MgZr2N in R3m, (11-20) face, 4.9 Å film
functional: HSE06
remark: doubtful: it includes the strain energy of another functional's geometry
surface formation energy: 1.71 J/m²

TiMoAlC in P63mc, (11-20) face, 7.5 Å film
functional: HSE06
remark: doubtful: it includes the strain energy of another functional's geometry
surface formation energy: 2.75 J/m²

Ca3Sn in P63/mmc, (10-11) face, 8.2 Å film
functional: r²SCAN
surface formation energy: 0.86 J/m²

TiIrGe in Pnma, (010) face, 7.9 Å film
functional: r2SCAN+rVV10
remark: doubtful: it includes the strain energy of another functional's geometry
surface formation energy: 2.27 J/m²

La2Pd2Te in P4/mbm, (100) face, 3.9 Å film
functional: MACE-MPA-0 (machine-learned potential)
surface formation energy: 0.67 J/m²

RaAs2O6 in P-31m, (10-11) face, 13.9 Å film
functional: PET-MAD-S 1.6 (machine-learned potential)
surface formation energy: 0.57 J/m²

CoTi2Ge2 in P4/mbm, (100) face, 12.1 Å film
functional: HSE06
remark: doubtful: it includes the strain energy of another functional's geometry
surface formation energy: 1.91 J/m²

Cu7GaSi2 in I4/mmm, (100) face, 7.9 Å film
functional: BEEF-vdW
remark: doubtful: it includes the strain energy of another functional's geometry
surface formation energy: 1.06 J/m²

HfAu5 in Cmmm, (010) face, 12.0 Å film
functional: r²SCAN
surface formation energy: 1.01 J/m²

Mg5La6Ag in Cmmm, (010) face, 16.5 Å film
functional: PET-OMAD-S (machine-learned potential)
surface formation energy: 0.65 J/m²

Al5P3AsSb in R3m, (11-20) face, 6.0 Å film
functional: MACE-MPA-0 (machine-learned potential)
surface formation energy: 0.64 J/m²

YNi4GaAl2 in R-3m, (10-10) face, 4.6 Å film
functional: HSE06
remark: doubtful: it includes the strain energy of another functional's geometry
surface formation energy: 1.67 J/m²